With r2SCAN, we obtain for Ni2Hf2Mg7 (Cmmm) a ρ of 4.86 g cm⁻³, an energy above the convex hull of competing phases of 29 meV atom⁻¹, a cohesion energy of 3.24 eV atom⁻¹ and a density of states at the Fermi level of 0.42 per eV per atom.